Computed values

| Compound | Symmetry | System | Method | Remark | Result |
|---|---|---|---|---|---|
| clean (110) facet of NiAl | - | ordered monolayer of the thiol C11H22S (R-SH → RS* + ½ H2, R = undec-10-enyl), surface density 4.33 molecules per nm², 1 in each cell | BEEF-vdW on rev-vdW-DF2 geometries | not checked against measurements | grafting energy per molecule from the vapour onto the ungrafted surface (favourable when negative) -1.35 eV; work function of the bare surface 4.93 eV |
| the reaction Sc(Me-amd)2* → Sc(CH3NC(CH3)NCH2)(Me-amd)* + H* on Sc/Si-terminated ScSi(010) (axes c < a < b) | - | Me-amd: N,N'-dimethylacetamidinate | rev-vdW-DF2 | this method puts whole depositions too far uphill | reaction energy E_rxn, non-interacting separate adsorbates 0.05 eV |
| reaction MoHCp(CO)3* → MoCp(CO)3* + H* on Mo(110) precovered with 9.1 CO per nm² | - | supercell area of 1.75 nm² | rev-vdW-DF2 | this method missed its lab check on clean surfaces' barriers; any barrier to entering the layer is left out | transition-state energy relative to the gas-phase reactant -4.04 eV |
| hydrogen-free a-SiOC containing 9 at.% carbon (Si42C10O64 cell) | - | reaction Si-C + H2S → Si-SH + H-C of one molecule with one Si-C bond, for a single site chosen for its low-energy transition state, bond length 2.05 Å, the Si under attack bound to 2 O and 2 C and the departing C to 4 Si, Si–C–Si angles to the bond 100°, 101° and 113° | r²SCAN+rVV10 | this method missed its lab check on reaction energies; the glass is a bond-switching model | reaction Gibbs energy at 25 °C and 1 bar partial pressure of each gas 0.78 eV; reaction Gibbs energy at 400 °C and 1 bar partial pressure of each gas 1.44 eV; reaction Gibbs energy at 900 °C and 1 bar partial pressure of each gas 2.28 eV |
| indium zinc oxide (amorphous, 1 In per 2 Zn) | - | O atom (bonded to 4 Zn at 1.93 to 1.98 Å), pristine, quenched model 3 | r²SCAN with semicore states | such values missed their lab check; a learned potential made the glass | oxygen-17 quadrupolar coupling C_Q -2.42 MHz |
| GaAs(110) (bare) | - | band of the antisymmetric C-H stretch of CH3 bonded to N (the higher in wavenumber of 2 such; 2 modes per cell) at the reacting site after the step SiMe3(NMe2) → SiMe3* + NMe2*, 1.4 nm² surface cell | r²SCAN+rVV10 | the product may have lower forms | average length of the stretching bonds 1.095 Å; axial component of the bond's Cartesian interatomic force constant 28.9 eV/Å² |
| fragmentation of SiH3N(C(CH3)(NCH(CH3)2))(CH(CH3)2) adsorbed on Co(0001) into the surface species SiH3 and N,N'-diisopropylacetamidinate | - | iPr-amd: N,N'-diisopropylacetamidinate | optB88-vdW//rev-vdW-DF2 | the same calculation in rev-vdW-DF2 missed its lab check; a lower, chelated state may have been missed; the path may rise further; it probably has a faster way to split; only an estimate, as no saddle converged; further bonds break past the saddle | forward barrier E_a,fwd, referenced to the adsorbed reactant 0.35 eV |
| elementary step Si3H8(ads) + I(ads) → SiH3SiH2SiH2(ads) + HI(ads) on the Si-terminated (110) surface of Mo5Si3 | - | - | harmonic transition-state theory on rev-vdW-DF2 | this method missed its lab check on barriers; a bond is so stretched that an adsorbate may be little more than its pieces; only an estimate, as no saddle converged; a reactant or product has no intact minimum | log₁₀(k_−1/s⁻¹), reverse step, per site with θ = 1 for each reacting adsorbate, T = 300 °C 11.2 |
| Gd-substituted polar orthorhombic HfO2 with Gd on 6.25% of cation sites and 1.56% of the O sites vacant to compensate it | - | film orientation (111), biaxial strain 0%, one Hf30Gd2O63 SQS, switching path: uniform, polar ↔ spacer layer swap | LDA | not checked against measurements | polarisation switching barrier 58.9 meV per formula unit; ΔE(reversed − initial), same dopant site occupancy 19.6 meV per formula unit; c-axis spontaneous polarization, half the polarization change on switching 51.2 μC/cm2 |
| gallium mononitride | - | point defect Cr_{Ga}, charge q = 0, 2S = 3, n_def = 1×10²⁰ cm⁻³, T = 300 K, BTE-RTA | PBEsol (partly with r²SCAN force constants) + T-matrix and Boltzmann transport | the same calculation in r2SCAN missed its lab check; leaves out scattering by the defect's spin or reorientation; from a small supercell, whose images affect the defect strongly; the force constants are rough; sensitive to a small gap between the defect's levels | 50% accumulation frequency of the lattice thermal conductivity 4.1 THz; phonon mean free path Λ corresponding to a normalized cumulative thermal conductivity of 50% 140 nm |
| Si2H6 on Si-terminated tetragonal WSi2(112) with 6.4 preadsorbed Br atoms per nm² | - | supercell area of 1.24 nm² | r²SCAN+rVV10//rev-vdW-DF2 | the same calculation in rev-vdW-DF2 missed its lab check on clean surfaces; the surface itself rearranges; the layer has a lower arrangement that the search missed | chemisorption or physisorption energy (negative if bound) -0.35 eV; weakening of adsorption relative to the clean surface (positive if weaker) 0.03 eV |
| indium gallium oxide (amorphous, 1 In per 2 Ga) | - | O atom (bonded to 3 Ga; 3.94 Å from the defect) at an O vacancy (charge +2; the missing O was bonded to 3 Ga; nearest metals Ga at 2.0 Å, Ga at 2.1 Å, Ga at 2.2 Å, In at 3.2 Å and Ga at 3.7 Å) | r2SCAN | such values missed their lab check; a learned potential made the glass; includes a lasting rearrangement of the glass | oxygen-17 quadrupolar coupling C_Q 5.14 MHz; asymmetry η_Q of the quadrupole coupling tensor 0.38 |
| the reaction Ru(CH3)(CO)2* → Ru(CO)2* + CH3* on Ru(0001) | - | - | r²SCAN+rVV10//rev-vdW-DF2 | the same calculation in rev-vdW-DF2 missed its lab check; a ligand is bound by another atom than usual | forward barrier E_a,fwd, referenced to the adsorbed reactant 0.28 eV |
| single O vacancy near where Al2O3 meets the As-terminated (001) face of GaAs | - | 2.5 Å into the amorphous Al2O3 from interface 1, the upper As-terminated (001) face of GaAs against Al2O3, total charge +1, reaction: H in the O vacancy → the vacancy + H on a nearby anion | r²SCAN + harmonic transition-state theory | one path at one site in one model; only H's modes are counted; no tunnelling; not checked against measurements | forward-rate isotope ratio, H over D, at T = 125 °C 1.7; forward-rate isotope ratio, H over D, at T = 400 °C 1.5 |
| Al2O3(0001) (α phase, bare surface) | - | reaction AlCl3* + NMe3(g) → AlCl3(NMe3)* at a top Al atom (originally bonded to 3 O), 1.37 nm² supercell | rev-vdW-DF2//r²SCAN+rVV10 | not checked against measurements; a state may be metastable | reaction energy of the ligand's uptake 1.35 eV |
| HfO2 | Pca21 | interstitial Cr, in the lowest form on its migration path | HSE06 | not checked against measurements | relaxation volume of the defect with charge 0 10.8 Å^3 |
| beta-gallium sesquioxide | C2/m | point defect Au_{Ga}, charge -1, spin 1/2, on the Ga site with 6 O at a mean 2.00 Å, about C1 symmetry, nucleus: Ga with 4 O at 1.80 to 1.86 Å, 3.38 Å from the atom with the most spin | DD-PBE0 on HSE06 geometries | the isotropic part lacks core polarization | isotropic hyperfine parameter a(⁶⁹Ga) 10.8 MHz; dipolar hyperfine coupling T(⁶⁹Ga) (A∥ = A_iso + 2T) 1.93 MHz |
| cubic scandium sesquioxide | - | H_{i}–N_{O} center, charge 0, atom: O with 4 Sc at 2.06 to 2.19 Å, 2.7 Å from the defect | HSE06 ΔSCF on r²SCAN geometries | such values missed their lab check | change in oxygen 1s binding energy from its perfect-crystal value -0.09 eV |
| amorphous 1:4:1 indium-gallium-zinc oxide | - | O atom (bonded to 3 Ga at 1.83 to 2.10 Å), pristine, quenched model 4 | r²SCAN with semicore states | such values missed their lab check; a learned potential made the glass | oxygen-17 quadrupolar coupling C_Q 5.52 MHz |
| C_O-H complex near the a-HfO2/a-InGa3Zn2O8 interface | - | within non-crystalline HfO2, 0.1 Å from interface no. 1 | HISS | one site in one model; includes a wider rearrangement of the stack; its depth differs with its charge; not checked against measurements | binding energy E_b referenced to an isolated H atom, positive for a bound state, with the defect charge unchanged at +4 1.68 eV; binding energy E_b referenced to an isolated H atom, positive for a bound state, with the defect charge unchanged at +2 2.54 eV; binding energy E_b referenced to an isolated H atom, positive for a bound state, with the defect charge unchanged at +1 3.59 eV; H binding energy with E_F at the conduction band edge of a-InGa3Zn2O8 (free-atom reference, positive = bound) 2.30 eV |
| amorphous MgAl2O4 network | - | one Kr atom, at one cell's bottleneck, in a ring of 5 Al, 1 Mg and 6 O atoms, centred 1.3 Å from the nearest atom of the undisturbed glass, closest contact Kr to O 2.50 Å | rev-vdW-DF2 on r²SCAN+rVV10 geometries | not checked against measurements; a learned potential made the glass; bonds of the glass change; a lower path may be missing | E_TS − E_gas for permeation (TS: highest point of the easiest path through the glass, gas: free-gas reference state) 5.78 eV; diffusion activation energy E_D (maximum along the most favourable pathway through the glass, measured from the most stable site) 3.50 eV |
| niobium at the Σ5 (310)[001] symmetric tilt grain boundary in fcc iridium | - | one segregated atom for every 0.94 nm² of boundary | PBEsol | only its sign in r2SCAN was checked against measurements | ΔW_sep per solute atom (Rice-Wang), solute at the most stable site of either fracture surface, negative for embrittlement 0.05 eV |
| substitutional fluorine impurity (F_O) in amorphous In-Ga-Zn-O of composition In:Ga:Zn = 5:1:6 | - | site: O, original coordination: 4 Zn (1.91, 1.93, 1.94, 1.98 Å) | HSE06 | a learned potential made the glass; not checked against measurements; one site in one model | Fermi level, counted upwards from the conduction band minimum, at which the ion takes two electrons and parts into a neutral O vacancy and a distant ion (charge +1) 0.49 eV |
| formation of RuH(SiCl3)(C6H6) from Ru(C6H6) and SiHCl3 by gas-phase oxidative addition | - | - | PW6B95-D3(BJ)//ωB97X-D3(BJ) (ωB97X-V for some structures) | the same calculation in ωB97M-V missed its lab check on transition metals' reaction enthalpies; an atom bridges the metal and another atom in the product | ΔH_rxn at 298 K -245.5 kJ/mol |
| wolfram | Im-3m | Sc diffusing by the vacancy mechanism, replacing tungsten, with a tungsten-site vacancy as its partner | r2SCAN | - | net Bader charge of the Sc atom in the transition state 1.42 e; magnetic moment of Sc at the transition state 0 Bohr magnetons; relaxation volume ΔV_rel at the transition state -1.3 Å^3; shortest Sc–W separation in the transition-state geometry 2.75 Å |
| GaSb (F-43m) with Mg on 6.25% of the Ga sites (1.1×10²¹ cm⁻³) | - | periodic array of neutral dopants, at the undoped r2SCAN+rVV10 lattice, no spin-orbit coupling | r2SCAN | the same calculation in HSE06 missed its lab check | shift of the absorption edge to higher energy 0.753 eV; hole optical mass 0.370 m₀; bare plasma energy 2.02 eV |
| aluminium nitride | - | Si_{Al}–Sc_{Al} center, charge 0, spin 1/2, about C1 symmetry, nucleus: Al with 4 N at 1.86 to 1.91 Å, 5.29 Å from the atom with the most spin | r²SCAN on HSE06 geometries | the isotropic part lacks core polarization | ²⁷Al isotropic hyperfine coupling constant 33.4 MHz; ²⁷Al dipolar hyperfine coupling b (A_∥ = a_iso + 2b) 1.57 MHz |
| low-density non-crystalline InGaZnO4 (mass density 4.75 g/cm³) | - | O atom (of a hydroxyl; neighbours Ga at 1.89 Å (which has 4 O), In at 2.17 Å (5 O); H at 0.977 Å; 0.98 Å from the defect) at interstitial H (charge +1; as a hydroxyl; nearest metals Ga at 2.5 Å, Ga at 2.7 Å, In at 2.8 Å, Ga at 3.3 Å and Ga at 3.9 Å), broadening of 1 eV, energy axis shifted so the ZnO peak matches experiment | r²SCAN with half a core hole | such values missed their lab check; a learned potential made the glass; includes a lasting rearrangement of the glass | oxygen K-edge XAS onset (0.25 Mb cross-section threshold) 533.63 eV; center of mass of the O K-edge XAS spectrum between 528 and 548 eV 540.32 eV; position of the 1st of 2 absorption peaks at the O K edge 539.8 eV; O K-edge XAS peak position (peak 2 of 2) 546.4 eV |
| bare bixbyite In2O3(111) | - | surface In atom (bonded to 4 O, and to 2 F of the adsorbate; 1.0 Å below the adsorbate-free surface's top heavy atom) beside reacted MoF6 (split into F5MoO (with O from the slab, on In) and F (on In)), coverage 0.56 per nm² | HSE06 ΔSCF on r²SCAN+rVV10 geometries | its lab check passed, but had no case like this; its calibration, in a metal, may not carry over; other products may be lower | In 3d5/2 BE (vs. E_vac of the adsorbate-free surface, one-point calibration to experiment) 449.84 eV |
| gaseous In(allyl)Me2 | - | name: (allyl)dimethylindium | binary-encounter-Bethe (BEB) theory on G0W0 levels//ωB97X-D3(BJ) | not checked against measurements | Maxwellian EII rate coefficient at kT_e = 2 eV 7.6e-16 m³/s; Maxwellian EII rate coefficient at kT_e = 3 eV 5.2e-15 m³/s; Maxwellian EII rate coefficient at kT_e = 5 eV 3e-14 m³/s; Maxwellian EII rate coefficient at kT_e = 10 eV 1.4e-13 m³/s |
| Zn4SeS3 | P-43m | C on S's site, an ordered alloy | DD-RSH-CAM | a charge may not be stable | transition level (4+/3+) above E_v 0.24 eV; transition level (4+/3+) below E_c 3.47 eV |
| Ge-terminated Si(001)-2×1, otherwise clean | - | reaction Ga(C2H5)2* → GaC2H5* + H* + C2H4(g) (β-hydride elimination; the group's β H atom goes to a surface Ge atom that is three or more bonds from its site) at the two atoms of one dimer (Ge-Ga(C2H5)2 and Ge-H), cell area 2.36 nm² | r²SCAN+rVV10 | the surface rearranged as it relaxed | change in outward dipole moment per cell from the initial surface to the transition state 0.21 e Å; Hirshfeld (stockholder) charge of the reacting Ge atom in the transition structure 0.06 e; Hirshfeld (stockholder) charge of the reacting Ga atom in the transition structure 0.27 e; Hirshfeld (stockholder) charge of the reacting H atom in the transition structure -0.04 e; post-step minus pre-step surface dipole moment per cell (outward positive, any released gas excluded) -0.06 e Å |